Calculations on an O atom (bonded to 3 In and 1 Zn; 3.07 Å from the defect) at interstitial H (charge -1; as H on metal; nearest metals Zn at 1.7 Å, Ga at 1.7 Å, Zn at 2.6 Å, Ga at 3.2 Å and In at 3.3 Å) in amorphous In-Ga-Zn oxide (In:Ga:Zn = 1:1:2) with LAK on r2SCAN geometries (remark: such values missed their lab check; a learned potential made the glass; usually not the lowest form at this charge; includes a lasting rearrangement of the glass) yield a nuclear quadrupole coupling constant C_Q of ¹⁷O of -1.93 MHz. With r2SCAN+rVV10, we obtain for an isolated slab with 6 metal-atom layers built from bulk antipolar Pbca ZrO2 in the (100) orientation (planes indexed using lattice constants 10.1, 5.3, 5.1 Å, after adsorption of 1 HCl on each face of the 27 Å² cell) (remark: not checked against measurements; the bare film is only metastable) an E_ads per HCl on the clean slab (negative if exothermic) of -2.182 eV. With r2SCAN+rVV10, we obtain for layered hexagonal (held flat) GaN with Zn on 8.33% of the cation sites and Si on 8.33% of the cation sites (clamped to the wurtzite phase's (0001) plane at -2% biaxial strain, one quasi-random Ga40Zn4Si4N48 cell) (remark: not checked against measurements) a total energy relative to the wurtzite-structure film of 651.4 meV per formula unit. Calculations on an H atom (neighbours Zn at 1.57 Å (which has 4 O); nearest O at 2.74 and 2.77 Å) at interstitial H (charge -1; as H on metal; nearest metals Zn at 1.6 Å, Ga at 2.9 Å, In at 3.0 Å, Zn at 3.0 Å and In at 3.5 Å) in In-Ga-Zn oxide (amorphous, 2:1:2 metal atomic ratio) with LAK on r2SCAN geometries (remark: such values missed their lab check, which had only other elements; a learned potential made the glass; usually not the lowest form at this charge) yield a ²H NMR quadrupolar coupling parameter C_Q of 0.064 MHz and a quadrupolar asymmetry parameter η_Q of 0.03. Calculations on randomly placed Re atoms on Al sites in Al (Fm-3m) (12.0 per 100 lattice sites) with DFT (PBEsol) yield a N(E_F) of 0.40 states/(eV atom). With HSE06 (partly with r2SCAN force constants) + T-matrix and Boltzmann transport, we obtain for substitutional I in diamond cubic Si (Fd-3m, cubic) (q = +2, 1 unpaired spin, defect density 1e20 cm⁻³, without phonon-carrier scattering) (remark: the same calculation in r2SCAN missed its lab check on dopants that give free carriers; leaves out scattering by the defect's spin or reorientation; from a small supercell, whose images affect the defect strongly) a κ_L (300 K, defect mass perturbation only) of 77.1 W/(m K) and a lattice thermal conductivity κ_L at 300 K including only the force-constant perturbation of the defect of 74.3 W/(m K). Calculations on the etch step *Al + *OH + HF(g) + HF(g) → *Al-F + HF(g) + H2O(g) (HF turning OH into H2O, with a second HF as the proton's relay) on hydroxylated α-Al2O3(0001), with 15.3 bridging OH per nm² (1.37 nm² cell) with ωB97M-V//r2SCAN+rVV10 (remark: not checked against measurements; a barrierless path may exist; a higher saddle may lie on the way; a lower path may exist; a surface atom is also pulled from its site; the saddle covers only a later part of the step; the saddle covers only part of the step) yield a reverse activation barrier relative to the adsorbed products of 0.51 eV. Calculations on gaseous YC14H19O in the saturated vapor over solid Y2(OtBu)2(C5H5)4 (molecular solid in P21/c, primitive cell of 2 formula units, assumed to pack like the corresponding erbium compound) with PBE0-D4//rev-vdW-DF2 (remark: the same calculation in rev-vdW-DF2 missed its lab check on differences between like compounds; melting and decomposition are ignored; this method overstates metal-organics' vapor pressures, on average over tenfold; a very soft mode may overstate the entropy and pressure) yield a vapor mole fraction y_i at P_sat = 1 Torr of 0.52. Calculations on the Σ27 (115)[1-10] symmetric tilt GB in fcc Cu containing Mn (Cu-site substitution, solute areal density 1.0 nm⁻²) with r2SCAN meta-GGA (remark: may depend on the cell's size) yield a manganese solute charge by Bader partitioning of 0.75 e and a magnetic moment at the Mn solute site of 4.05 μB. Calculations on a Si-on-Hf antisite neighboring an O vacancy in hafnon (HfSiO4) (charge -1, C1 symmetry, atom: the defect's Si, with 3 O as neighbours) with PBEsol at r2SCAN's lattice yield an Einstein wavenumber ν̃_E in the stiffest direction with the remaining atoms held fixed of 369 cm-1. With r2SCAN+rVV10, we obtain for the antipolar Pbca phase of Hf0.5Zr0.5O2 with Sc and W substituted on 6.25% and 3.12% of the cation sites, respectively (fully relaxed, single Zr15Hf14Sc2WO64 SQS) a cell volume divided by the number of cation sites of 33.09 Å3. Calculations on a Ga-on-Hf substitution neighboring a Ti-on-Hf substitution in HfZrO4 (hafnium zirconium oxide) (Pc, monoclinic) (polar orthorhombic phase, Hf and Zr in alternate (001) planes, charge 0, spin 1/2, about C1 symmetry, nucleus: Ga with 4 O at 1.90 to 1.97 Å, part of the defect, 2.81 Å from the atom with the most spin) with DD-PBE0 on HSE06 geometries (remark: a lower, rearranged state exists) yield a nuclear quadrupole coupling constant (NQCC) of gallium-69 of 22.9 MHz and a spin-up minus spin-down electron count in the atom's Voronoi cell of 0.000 electrons. Calculations on the reaction Rh(acac)(cod)* → Rh(cyclo[CCH2CH2CHCHCH2CH2CH])(acac)* + H* on Rh(211) precovered with 7.9 O per nm² (1.78 nm² cell, acac: acetylacetonate, cod: 1,5-cyclooctadiene) with harmonic transition-state theory on r2SCAN+rVV10//rev-vdW-DF2 (remark: the same calculation in rev-vdW-DF2 missed its lab check on clean surfaces' barriers; the surface itself rearranges; any barrier to entering the layer is left out; the slab's lower magnetic state isn't used; may be too fast, as any rise to the separated fragments isn't counted) yield a decadic logarithm of the reactive sticking coefficient at 300 °C in the absence of blocking by the layer of 0.0. With LAK on r2SCAN geometries, we obtain for an In atom (bonded to 6 O; 2.80 Å from the defect) at interstitial H (charge +1; as a hydroxyl; nearest metals Ga at 2.5 Å, Ga at 2.6 Å, Ga at 2.6 Å, Zn at 2.7 Å and In at 2.8 Å) in In-Ga-Zn oxide (amorphous, 2:3:1 metal atomic ratio) (remark: such values missed their lab check, which had only other elements; a learned potential made the glass) a C_Q(¹¹⁵In) of 249 MHz. With rev-vdW-DF2, we obtain for Ni(dmap) adsorbed on Al/Ni-terminated NiAl(110) precovered with 5.3 Al(CH3) per nm² (0.94 nm² cell, dmap: 1-dimethylamino-2-propoxide) a shortest adsorbate-to-substrate Ni–Al bond distance of 2.42 Å, a minimum Ni(ads)-Ni(surf) bond distance of 2.45 Å, a shortest adsorbate-to-substrate O–Al bond distance of 1.85 Å, an adsorbate C–C bond length of 1.52 Å, an intramolecular Ni–O bond length of the adsorbed species of 2.10 Å and an intramolecular C–O bond length of the adsorbed species of 1.42 Å. With ωB97X-D3(BJ), we obtain for the gas-phase protolysis Si(CH3)4 + N2H4 → Si(CH3)3(NHNH2) + CH4 an entropy of reaction at 298 K and 1 bar of 4.4 J/(mol K) and a vibrational zero-point term in Δ_rH of -5.1 kJ mol⁻¹. With transition-state theory on rev-vdW-DF2//r2SCAN+rVV10, we obtain for the etch step (*Ge)2(*GeF)GeF + HCl(g) → (*Ge)2GeClF + *GeHF (HCl breaking the Ge-Ge dimer bond) on F-terminated Ge(100)-(2×1) (one F per dimer atom) (A_cell = 1.28 nm²) (remark: r2SCAN+rVV10 missed its lab check on barriers) a log10(r/s⁻¹) for barrier crossing per vacant site from the gas at 1 Torr and 25 °C of -7.3, a log10(r/s⁻¹) for barrier crossing per vacant site from the gas at 1 Torr and 250 °C of -2.7, a log10(r/s⁻¹) for barrier crossing per vacant site from the gas at 1 Torr and 600 °C of -0.2, a common logarithm of the rate coefficient in s⁻¹ for crossing the barrier from the adsorbed state at 25 °C of -2.1, a common logarithm of the rate coefficient in s⁻¹ for crossing the barrier from the adsorbed state at 250 °C of 4.3 and a common logarithm of the rate coefficient in s⁻¹ for crossing the barrier from the adsorbed state at 600 °C of 7.7. With r2SCAN meta-GGA, we obtain for a Mg-on-Ga substitution neighboring a S-on-O substitution in monoclinic Ga2O3 (charge +3, at a 6-fold site of Ga and a 3-fold site of O, C1 symmetry, local vibrational mode: the 2nd highest of 2, mainly a stretch of O-S) (remark: its lab check passed, but had no case like this; may lie within the host's longitudinal optical band) a harmonic vibrational frequency of 836 cm-1 and a harmonic LVM frequency with the defect's S as S-34 instead of S-32 of 829 cm-1. Calculations on SiCl4* → SiCl3* + Cl* on the Si-terminated MnP-type RhSi(011) surface (b < a < c setting) with 12.6 Si nm⁻² preadsorbed (slab cell with a surface area of 1.58 nm²) with rev-vdW-DF2 (remark: the search may have missed a lower arrangement of the layer; the saddle is mainly another motion than the bond's breaking) yield a silicon-chlorine distance in the activated complex (bond being broken) of 2.18 Å, an imaginary frequency of the transition state (magnitude, rigid slab) of 32 cm-1, a q_Bader(ads) at the TS of -0.47 e and a ZPE difference between transition state and initial state of -0.03 eV. With PW6B95-D3(BJ)//ωB97X-D3(BJ), we obtain for the gas-phase protolysis Cu(acac)2 + HN(CH3)2 → Cu(N(CH3)2)(acac) + Hacac (Hacac: acetylacetone (enol), acac: acetylacetonate) (remark: the same calculation in ωB97M-V missed its lab check on activation energies; the saddle lies below the separated products) a H(TS) − H(separated reactants) at 298 K on the doublet (S = 1/2) surface of 75.0 kJ mol⁻¹. Calculations on a Tc-on-Ti substitution in antiferrodistortive SrTiO3 (charge 0, spin 3/2, about C1 symmetry, nucleus: Ti with 6 O at 1.88 to 2.05 Å, 3.9 Å from the atom with the most spin, mean of 3 alike) with HSE06 hybrid DFT (remark: hardly checked against measurements for such a metal; some of the distortion may be the host's own) yield a smallest-magnitude principal value of the ⁴⁷Ti hyperfine tensor of 0.74 MHz, an intermediate-magnitude principal value of the ⁴⁷Ti hyperfine tensor of 0.91 MHz, a ⁴⁷Ti principal hyperfine coupling constant (largest in magnitude) of 0.93 MHz and a core-polarization contribution to the ⁴⁷Ti isotropic hyperfine coupling of 0.33 MHz. With PBEsol ΔSCF on r2SCAN+rVV10 geometries, we obtain for a surface Ti atom (bonded to 5 O, and to F of the adsorbate; 0.7 Å below the adsorbate-free surface's top heavy atom; one of 2 alike) beside intact adsorbed SiF4 on bare TiO2 anatase (101) surface (adsorbed at an areal density of 0.86/nm²) (remark: its lab check passed, but had no case like this; its calibration, in a metal, may not carry over; at best metastable, as a reacted form is lower; less sure for a transition metal in a compound) a Ti 2p3/2 BE (vs. E_vac of the adsorbate-free surface, one-point calibration to experiment) of 463.02 eV. Calculations on CaO (calcium oxide) (Fm-3m, cubic) (sheared along [1-10] on (110), cell otherwise free to relax) with r2SCAN meta-GGA yield an elastic strain energy per atom at a shear strain of 1.4% of 0.7 meV per atom, an elastic strain energy per atom at a shear strain of 3.5% of 4.5 meV per atom, an elastic strain energy per atom at a shear strain of 7% of 17.5 meV per atom and an elastic strain energy per atom at a shear strain of 10.5% of 38.1 meV per atom. Calculations on a C atom (in C3NiO3; bonded to O and Ni) of the adsorbed product of the step Ni(CO)4 → Ni(CO)3* + CO* on bare Ir(111) (coverage 0.98 per nm²) with PBEsol ΔSCF on r2SCAN+rVV10 geometries (remark: not checked against measurements; the product may have lower forms) yield a C 1s CLS with the bare substrate's work function added, vs. gaseous Ni(CO)4 (C site bonded to O and Ni) of -2.51 eV.